Simulation summary

Formula; Symmetry; Theory; Result; experimental value
PbI2; P-62c; DFT (PBE); "density ρ 6.05 g/cm^3; decomposition energy ΔE_d (compound minus competing phases) 102 meV per atom; cohesive energy per atom 2.43 eV/atom"; "PbI2 (P-3m1): cohesive energy = 139.7 kcal/mol; PbI2 (hexagonal, layered, P-3m1): density = 6.2 g/cm³"
TiOF₂ (titanium oxyfluoride); P3₁21; r2SCAN+rVV10; magnetic moment per atom 0.00 μB per atom; -